First-principles data

Crystal  Case  Method  Remark  Result
α-cristobalite SiO2(101) with 4.9 single silanols per nm²  reaction O-Ru(C5H5)* + H2O → O-Ru(OH)* + CpH (co-reactant's ligand exchange; following O-H* + RuCp2 → O-Ru(C5H5)* + CpH; the grafted Ru is bonded to one O and one OH of the surface), 1.63 nm² cell  r²SCAN+rVV10  this method missed its lab check on barriers; a lower path may exist; a spin crossing wasn't calculated; the product has a lower form  reverse barrier (from an intermediate) 0.48 eV
bare Ge(100), with buckled dimers (p(2×2))  reaction ZrCp(NMe2)3 → Zr(C5H5)(NMe2)2* + NMe2* (dissociative adsorption), 1.28 nm² cell  rev-vdW-DF2//r²SCAN+rVV10  r2SCAN+rVV10 missed its lab check on barriers; a higher saddle may lie on the way; the saddle covers only a later part of the step; the saddle covers only part of the step  reverse barrier 0.22 eV